Calculated properties

When a Si dopant on a S site (site 3 of 3) in Ta2PdS6 (C2/m) (substituted fraction x = 1/18) is calculated with r2SCAN+rVV10, the density of states within about 0.4 eV of the Fermi level is 0.212 states/eV per atom.